Within r²SCAN, Cu on B's site in BN in F-43m (charge -1, 1 unpaired electron) (remark: rough, as its electronic state depends on the k-points) is found to have a Cu displacement from the ideal lattice site of 0.00 Å.